Computed values

Crystal & System & Functional & Remark & Result \\
\hline
HCO* → CH* + O* on Al/Ru-terminated RuAl(110) & - & RPBE//rev-vdW-DF2 & - & transition-state energy relative to the adsorbed reactant 0.58 eV \\
reaction Al(MeCp)* → Al* + (MeCp)* on Al-terminated D023-ZrAl3(110) & - & rev-vdW-DF2 & this method missed its lab check; DFT didn't follow the whole path & transition-state energy relative to the adsorbed reactant 0.64 eV; E_TS relative to the gas-phase reactant -1.27 eV \\
dissociation step Zn(C2H5)2(ad) → Zn(C2H5)(ad) + C2H5(ad) on Rh(111) precovered with 5.0 × 10¹⁴ C2H5/cm² & cell cross-section 1.01 nm^2 & rev-vdW-DF2 & this method missed its lab check on clean surfaces' barriers; an adsorbed state may be short-lived; only a state on top of the layer, and a chemisorbed one may have been missed; the saddle has no imaginary mode on a rigid slab; getting through the layer probably has a higher barrier; the saddle is mainly another motion than the bond's breaking & transition-state energy relative to the adsorbed reactant 0.15 eV \\
formation of SiCl3* and Cl* from SiCl4* on the Ni/Si-terminated NiSi(111) slab with PF3 preadsorbed at a surface density of 2.6 nm⁻² & cell cross-section 1.16 nm^2 & r2SCAN+rVV10//rev-vdW-DF2 & the same calculation in rev-vdW-DF2 missed its lab check on clean surfaces' barriers & transition-state energy relative to the adsorbed reactant 0.75 eV; E_TS relative to the gas-phase reactant 0.32 eV; transition-state destabilisation relative to the clean surface, both energies referenced to the gas (positive = less stable) 0.15 eV \\
cyclo[CCH2CH2CHCHCH2CH2CH]* + * → cyclo[CCCH2CH2CHCHCH2CH2]* + H* over Ir(100) & - & r2SCAN+rVV10//rev-vdW-DF2 & the same calculation in rev-vdW-DF2 missed its lab check & transition-state energy relative to the adsorbed reactant 0.08 eV \\
Al(C2H5)2Cl* → Al(C2H5)2* + Cl* on η2-CuAl(001) (Al/Cu-terminated, axis convention b < c < a) & - & RPBE//rev-vdW-DF2 & - & transition-state energy relative to the adsorbed reactant 0.53 eV; E_TS relative to the gas-phase reactant -0.18 eV \\
reaction Co(acac)3* → Co(CH3C(O)CHC(CH2)O)(acac)2* + H* on Si-terminated CoSi2(111) precovered with 6.1 H per nm² & 1.49 nm² cell, acac: acetylacetonate & optB88-vdW//rev-vdW-DF2 & the same calculation in rev-vdW-DF2 missed its lab check on clean surfaces' barriers & transition-state energy relative to the adsorbed reactant 0.88 eV \\
the reaction CH3CH2CH3* → CH3CHCH3* + H* on Al-terminated Ni2Al3(10-11) & - & rev-vdW-DF2 & this method missed its lab check & transition-state energy relative to the adsorbed reactant 1.03 eV; E_TS relative to the gas-phase reactant 0.72 eV \\